First-principles data

| Crystal | Case | Theory | Remark | Result |
|---|---|---|---|---|
| gallium zinc oxide (amorphous, 5 Ga per 1 Zn) | Ga atom (bonded to 4 O at 1.83 to 1.90 Å) (the lower in coupling of 2 such), quenched, defect-free, sample ID 3 | LAK on r2SCAN geometries | such values missed their lab check; a learned potential made the glass | ⁷¹Ga NMR quadrupolar coupling parameter C_Q 12.5 MHz |
| amorphous In-Ga-Zn-O (In:Ga:Zn = 1:1:4) | Ga atom (bonded to 4 O; 2.54 Å from the defect) at interstitial H (charge -1; as a hydroxyl; nearest metals Ga at 2.5 Å, Zn at 2.6 Å, Zn at 2.6 Å, Zn at 2.9 Å and Ga at 2.9 Å) | HSE06 on r2SCAN geometries | such values missed their lab check; a learned potential made the glass; it may ionize in a larger cell; metals trap two of the electrons, and in HSE06 such forms are almost never as stable as charge +1 | ⁷¹Ga NMR quadrupolar coupling parameter C_Q 16.0 MHz |
| amorphous In-Ga-Zn oxide (In:Ga:Zn = 3:2:1) | Ga atom (neighbours O at 1.83, 1.86 and 1.91 Å; H at 1.60 Å; nearest metal In at 2.94 Å; 1.6 Å from the defect) at an O vacancy with one H 2.0 Å away (charge -1; as H on metal; the missing O was bonded to 3 In and 1 Ga; the metals nearest to the vacant site are Ga at 1.8 Å, In at 1.8 Å, In at 2.2 Å, In at 2.4 Å and Ga at 3.8 Å) | HSE06 on r2SCAN geometries | such values missed their lab check; a learned potential made the glass; it may ionize in a larger cell; metals trap two of the electrons, and in HSE06 such forms are almost never as stable as charge +1 | ⁷¹Ga NMR quadrupolar coupling parameter C_Q -20.5 MHz; EFG tensor asymmetry 0.72 |
| amorphous In-Ga-Zn oxide (In:Ga:Zn = 1:3:6) | Ga atom (bonded to 4 O; 3.00 Å from the defect) at an O vacancy (charge +2; the missing O was bonded to 1 Ga and 2 Zn; nearest metals Zn at 2.3 Å, Zn at 2.4 Å, Ga at 2.5 Å, Zn at 2.9 Å and Ga at 3.0 Å) | r²SCAN | such values missed their lab check; a learned potential made the glass | ⁷¹Ga NMR quadrupolar coupling parameter C_Q -14.7 MHz; EFG tensor asymmetry 0.84 |
| a-Ga$_{2}$O$_{3}$ | Ga atom (bonded to 5 O; 3.53 Å from the defect) at interstitial H (charge -1; as H on metal; nearest metals Ga at 1.7 Å, Ga at 1.9 Å, Ga at 2.8 Å, Ga at 3.2 Å and Ga at 3.3 Å) | r²SCAN | such values missed their lab check; a learned potential made the glass; usually not the lowest form at this charge | ⁷¹Ga NMR quadrupolar coupling parameter C_Q -25.7 MHz; EFG tensor asymmetry 0.64 |
| a-InGaZnO$_{4}$ (cooling rate 3 K/ps) | Ga atom (bonded to 4 O; 3.96 Å from the defect) at interstitial H (charge +1; as a hydroxyl; nearest metals Ga at 2.4 Å, Zn at 2.5 Å, In at 2.6 Å, In at 3.1 Å and Zn at 3.1 Å) | LAK on r2SCAN geometries | such values missed their lab check; a learned potential made the glass | ⁷¹Ga NMR quadrupolar coupling parameter C_Q 19.9 MHz |
| amorphous In-Ga-Zn-O (In:Ga:Zn = 1:1:2) | Ga atom (bonded to 4 O; 2.70 Å from the defect) at an O vacancy (charge +2; the missing O was bonded to 1 Ga and 3 Zn; nearest metals Zn at 2.2 Å, Zn at 2.3 Å, Zn at 2.3 Å, Ga at 2.7 Å and Zn at 3.2 Å) | r²SCAN | such values missed their lab check; a learned potential made the glass | ⁷¹Ga NMR quadrupolar coupling parameter C_Q -23.1 MHz; EFG tensor asymmetry 0.52 |
| amorphous In-Ga-Zn-O (In:Ga:Zn = 2:3:1) | Ga atom (bonded to 4 O at 1.79 to 1.99 Å), quenched, defect-free, sample ID 6 | LAK on r2SCAN geometries | such values missed their lab check; a learned potential made the glass; the sign means little, as η is near 1 | ⁷¹Ga NMR quadrupolar coupling parameter C_Q -19.4 MHz |
| indium gallium oxide (amorphous, 1 In per 1 Ga) | Ga atom (bonded to 5 O; 3.27 Å from the defect) at an O vacancy holding two H (charge 0; as two H on metals; the missing O was bonded to 2 In and 2 Ga; nearest metals Ga at 2.2 Å, Ga at 2.2 Å, In at 2.3 Å, In at 2.8 Å and In at 3.4 Å) | r²SCAN | such values missed their lab check; a learned potential made the glass | ⁷¹Ga NMR quadrupolar coupling parameter C_Q 7.7 MHz; EFG tensor asymmetry 0.49 |
| gallium zinc oxide (amorphous, 2 Ga per 1 Zn) | Ga atom (bonded to 4 O at 1.83 to 1.87 Å) (the 3rd highest in coupling of 3 such), quenched, defect-free, sample ID 6 | LAK on r2SCAN geometries | such values missed their lab check; a learned potential made the glass | ⁷¹Ga NMR quadrupolar coupling parameter C_Q -11.6 MHz |
| amorphous In-Ga-Zn-O (In:Ga:Zn = 1:2:1) | Ga atom (bonded to 4 O; 3.78 Å from the defect) at an O vacancy holding one H (charge +1; as H on metal; the missing O was bonded to 2 In, 1 Ga and 1 Zn; nearest metals Zn at 2.0 Å, In at 2.2 Å, In at 2.3 Å, Ga at 2.5 Å and In at 3.3 Å) | HSE06 on r2SCAN geometries | such values missed their lab check; a learned potential made the glass | ⁷¹Ga NMR quadrupolar coupling parameter C_Q 14.1 MHz |
| gallium zinc oxide (amorphous, 1 Ga per 1 Zn) | Ga atom (bonded to 4 O; 3.55 Å from the defect) (the lower in coupling of 2 such) at interstitial H (charge +1; as a hydroxyl; nearest metals Zn at 2.4 Å, Ga at 2.4 Å, Zn at 2.4 Å, Ga at 2.6 Å and Zn at 3.0 Å) | r²SCAN | such values missed their lab check; a learned potential made the glass | ⁷¹Ga NMR quadrupolar coupling parameter C_Q -8.8 MHz; EFG tensor asymmetry 0.37 |